| formula | symmetry | method | calculated band-gap energy [eV] |
|---|---|---|---|
| Nb2W3Co4 | P-3m1 | DFT (PBEsol) | 0.00 |